crystal	system	theory	remark	specific resistance [fΩ m²]	mean probability of electron backscattering at the interface [%]	areal Landauer conductance [×10¹⁵ S/m²]
the fcc Cu(111) / 3 N atoms per nm² / fcc Cu(111) junction	listed from the bottom up, close-packed rows parallel, the two leads aligned	r²SCAN + Landauer transport	this method missed its lab check on sharp joins of pure metals; an idealized interface	0.542	37.7	0.6951
(211) twin boundary in θ-CuAl2	-	PBEsol + Landauer transport	the same calculation in r2SCAN missed its lab check on pure metals' clean boundaries; may include another fault beside the boundary	0.869	46.2	0.5316